compound, case, theory, remark, result
an isolated pair of neutral He and Pd atoms, "lowest electronic state found, relative to the separate atoms", scalar-relativistic Hartree-Fock, not checked against measurements, interaction energy (0.3 Å apart) 813.5 eV; interaction energy (0.35 Å apart) 563.8 eV; interaction energy (0.4 Å apart) 396.1 eV; interaction energy (0.45 Å apart) 282.6 eV; interaction energy (0.5 Å apart) 205.0 eV; interaction energy (0.6 Å apart) 113.3 eV
an isolated pair of neutral F and Hg atoms, "lowest electronic state found, relative to the separate atoms", scalar-relativistic ωB97M-V, not checked against measurements, interaction energy (0.6 Å apart) 610.5 eV; interaction energy (0.7 Å apart) 354.0 eV; interaction energy (0.8 Å apart) 213.3 eV; interaction energy (0.9 Å apart) 131.4 eV; interaction energy (1 Å apart) 81.66 eV; interaction energy (1.1 Å apart) 50.51 eV
isolated neutral Mg–Sc diatomic system, "lowest-energy electronic solution found, vs. two non-interacting atoms", scalar-relativistic ωB97M-V, not checked against measurements, interaction energy (0.15 Å apart) 9025.4 eV; interaction energy (0.2 Å apart) 5182.8 eV; interaction energy (0.25 Å apart) 3250.5 eV; interaction energy (0.3 Å apart) 2201.1 eV; interaction energy (0.35 Å apart) 1580.2 eV; interaction energy (0.4 Å apart) 1134.5 eV
an isolated pair of neutral Sb and Tl atoms, "lowest electronic state found, relative to the separate atoms", scalar-relativistic Hartree-Fock, "not checked against measurements; lacks spin-orbit coupling, which matters here", interaction energy (2 Å apart) 6.164 eV; interaction energy (2.2 Å apart) 2.560 eV; interaction energy (2.4 Å apart) 0.907 eV; interaction energy (2.6 Å apart) 0.053 eV
isolated neutral He–Tc diatomic system, "lowest-energy electronic solution found, vs. two non-interacting atoms", scalar-relativistic LDA, not checked against measurements, interaction energy (0.7 Å apart) 68.28 eV; interaction energy (0.8 Å apart) 41.34 eV; interaction energy (0.9 Å apart) 25.29 eV; interaction energy (1 Å apart) 15.37 eV; interaction energy (1.1 Å apart) 9.209 eV; interaction energy (1.2 Å apart) 5.431 eV
isolated neutral Mg–Cu diatomic system, "lowest-energy electronic solution found, vs. two non-interacting atoms", scalar-relativistic MP2, not checked against measurements, interaction energy (1.6 Å apart) 3.733 eV; interaction energy (1.8 Å apart) 1.050 eV; interaction energy (2 Å apart) -0.220 eV; interaction energy (2.2 Å apart) -0.731 eV
isolated neutral Al–W diatomic system, "lowest-energy electronic solution found, vs. two non-interacting atoms", scalar-relativistic LDA, not checked against measurements, interaction energy (0.25 Å apart) 9055.3 eV; interaction energy (0.3 Å apart) 5746.2 eV; interaction energy (0.35 Å apart) 3835.8 eV; interaction energy (0.4 Å apart) 2666.6 eV; interaction energy (0.45 Å apart) 1902.5 eV; interaction energy (0.5 Å apart) 1376.6 eV
isolated neutral Al–Fe diatomic system, "lowest-energy electronic solution found, vs. two non-interacting atoms", scalar-relativistic MP2, not checked against measurements, interaction energy (1 Å apart) 54.92 eV; interaction energy (1.5 Å apart) 6.353 eV; interaction energy (1.6 Å apart) 3.487 eV; interaction energy (2 Å apart) -0.025 eV; interaction energy (2.2 Å apart) -0.483 eV
isolated neutral Br–Os diatomic system, "lowest-energy electronic solution found, vs. two non-interacting atoms", scalar-relativistic MP2, "not checked against measurements; lacks spin-orbit coupling, which matters here", interaction energy (1.8 Å apart) 1.628 eV; interaction energy (2 Å apart) -1.803 eV; interaction energy (2.2 Å apart) -2.776 eV
isolated neutral Cu–Sn diatomic system, "lowest-energy electronic solution found, vs. two non-interacting atoms", scalar-relativistic ωB97M-V, not checked against measurements, interaction energy (0.7 Å apart) 668.2 eV; interaction energy (0.8 Å apart) 410.2 eV; interaction energy (0.9 Å apart) 258.6 eV; interaction energy (1 Å apart) 162.9 eV; interaction energy (1.1 Å apart) 101.1 eV; interaction energy (1.2 Å apart) 62.86 eV
an isolated pair of neutral H and Ba atoms, "lowest electronic state found, relative to the separate atoms", scalar-relativistic MP2, "not checked against measurements; less sure, as one determinant describes the pair poorly", interaction energy (0.15 Å apart) 1921.3 eV; interaction energy (0.25 Å apart) 746.8 eV; interaction energy (0.3 Å apart) 503.6 eV
isolated neutral Ni–Cd diatomic system, "lowest-energy electronic solution found, vs. two non-interacting atoms", scalar-relativistic Hartree-Fock, not checked against measurements, interaction energy (0.3 Å apart) 8470.2 eV; interaction energy (0.35 Å apart) 5698.3 eV; interaction energy (0.4 Å apart) 3962.0 eV; interaction energy (0.45 Å apart) 2857.9 eV; interaction energy (0.5 Å apart) 2073.2 eV; interaction energy (0.6 Å apart) 1085.9 eV